Computed values

According to HSE06+SOC, the junction between MgSeTe (Te content 25%) and ZnCdTe (Zn content 93.75%) (substrate: ZnTe(001)) has a conduction band lineup (Zn$_{0.9375}$Cd$_{0.0625}$Te measured from MgSe$_{0.75}$Te$_{0.25}$) of 0.200 eV, a valence band lineup (MgSe$_{0.75}$Te$_{0.25}$ measured from Zn$_{0.9375}$Cd$_{0.0625}$Te) of -1.214 eV, a calculated E$_g$(MgSe$_{0.75}$Te$_{0.25}$) of 2.929 eV and a calculated E$_g$(Zn$_{0.9375}$Cd$_{0.0625}$Te) of 1.915 eV.
According to r²SCAN+rVV10 with HSE06 band edges, a cubic InSb(111)A/rhombohedral MgB$_9$N(0001) junction has a valence band lineup (InSb measured from MgB$_9$N) of 0.69 eV and a conduction band lineup (InSb measured from MgB$_9$N) of -1.58 eV.
At the r²SCAN+rVV10 with HSE06 band edges level, cubic BaMoO$_3$(100) on top of SiC(110) [F$\bar{4}$3m] (remark: this method failed a lab check: a barrier's change between two metals on one substrate) shows an n-SBH of 0.97 eV and a p-SBH of 1.25 eV.
At the r²SCAN+rVV10 level, a film of wurtzite-stannite Cu$_2$HgSiSe$_4$(110) on rhombohedral MoS$_2$(0001) shows a work of separation W$_{sep}$ of 0.24 J/m², a minimum interfacial distance of 3.20 angstrom and an interface dipole (ID) of -0.10 eV.
According to r²SCAN+rVV10, a film of tetragonal Nb$_3$B$_2$(110) on trigonal AlPO$_4$(0001) (remark: this method failed a lab check: work of separation) has a work of separation W$_{sep}$ of 2.47 J/m².
At the r²SCAN+rVV10 with HSE06 band edges level, a vertical WSeS/WSSe heterostructure of monolayers shows a conduction band lineup (WSeS measured from WSSe) of -0.659 eV.
According to r²SCAN+rVV10, bilayer CrPSe4 (remark: this method failed a lab check: work of separation) has an ideal work of separation of 0.271 J/m².
At the HSE06 level, carbon substituting for arsenic at the Pt(001)/GaAs(001) interface (1.56×10¹⁴ per cm²) (remark: an idealized interface; the same calculation in r2SCAN failed its lab check on Si and Ge) shows a relative energy (As site in bulk-like GaAs vs. main interface site) of 0.89 eV, an energy on the As site in the fourth atomic layer of GaAs relative to the main interface site of 0.49 eV and an energy at the As site in the second atomic layer of GaAs relative to the main interface site of 0.00 eV.
At the r²SCAN+rVV10 with HSE06 band edges level, R-3m RbErO2(0001) on Fd-3m ZnGa2O4(111) (remark: 4f levels left out) shows a valence band lineup (RbErO$_2$ measured from ZnGa$_2$O$_4$) of 1.53 eV and a conduction band lineup (RbErO$_2$ measured from ZnGa$_2$O$_4$) of 2.20 eV.
At the r²SCAN+rVV10 level, a tetragonal CdSnAs$_2$(100)/chalcopyrite MgGeAs$_2$(001) junction (remark: not checked against measurements) shows a valence band lineup (CdSnAs$_2$ measured from MgGeAs$_2$) of 0.14 eV and a conduction band lineup (CdSnAs$_2$ measured from MgGeAs$_2$) of -1.07 eV.
According to r²SCAN+rVV10, I4/mcm Mo5Si3(100) on Pnnm Pd2B(010) has a work of separation W$_{sep}$ of 3.63 J/m², a minimum interfacial distance of 2.17 angstrom and a work function of Mo$_5$Si$_3$ minus that of Pd$_2$B of -0.36 eV.
At the r2SCAN level, a-HfO$_2$ with a crystalline PtRe metal gate, with 7 interfacial O atoms per nm² (remark: a learned potential made the glass; this method failed its lab check) shows an effective gate work function φ$_m$,eff of 5.966 eV.
According to r²SCAN with HSE06 band edges, the interface between ScIn$_3$ and Si(111) (remark: this method failed its lab check) has an n-SBH of 0.31 eV and a p-SBH of 0.80 eV.
At the r2SCAN level, the interface between PtSn$_2$ and diamond(001) shows a γ$_{int}$ of 4.33 J/m².
According to r²SCAN+rVV10, a film of hexagonal NiAs(10$\bar{1}$0) on 1:2 ordered perovskite Ba$_3$MgNb$_2$O$_9$(11$\bar{2}$0) (remark: this method failed a lab check: work of separation) has a work of separation W$_{sep}$ of 0.64 J/m².
According to r²SCAN+rVV10 with HSE06 band edges, Fm-3m Ca(111) on P63/mmc InGaO3(0001) (remark: this method failed a lab check: a barrier's change between two metals on one substrate) has an n-SBH of -0.33 eV and a p-SBH of 3.63 eV.